| compound | space group | theory | remark | result |
|---|---|---|---|---|
| terbium metaborate | C2/c | r²SCAN | 4f levels left out | ΔE_hull 25 meV atom⁻¹; D_calc 4.97 g/cm3 |
| Y6Te2Se | C2/m | r2SCAN+rVV10 | - | atomic volume 27.9 Å3/atom |
| CsAgMnTe3 | P21/m | r2SCAN+rVV10 | - | resistivity × MFP, worst axis 319 ×10⁻¹⁶ Ω m²; spin polarization P of the electric current 47 % |
| C15b ZrNi5 | - | r²SCAN | - | magnetization M 0.26 μB/atom |
| La2Pd4Pt2Ge | I4/mmm | r²SCAN | - | number of electrons in occupied 5d states per Pt atom 9.0; Pt 5d-band center vs. EF (occupied states) -3.43 eV; number of electrons in occupied 4s states per Ge atom 1.3; Ge 4s-band center vs. EF (occupied states) -10.02 eV; number of electrons in occupied 4p states per Ge atom 3.0; Ge 4p-band center vs. EF (occupied states) -3.83 eV |
| La2Pd3Si2 | C2/m | r²SCAN | - | ε2 at 3 eV excluding the intraband (Drude) term 14; ε2 at 5 eV excluding the intraband (Drude) term 7.0 |
| Ag2MgSbS4 | I-4 | r2SCAN+rVV10 | - | local magnetic moment on Sb 0.09 Bohr magnetons; local magnetic moment on S 0.13 Bohr magnetons |
| NaMn5S8 | P1 | r²SCAN | - | elastic modulus c45 0.7 GPa; elastic modulus c46 0.5 GPa; elastic modulus c56 1.9 GPa |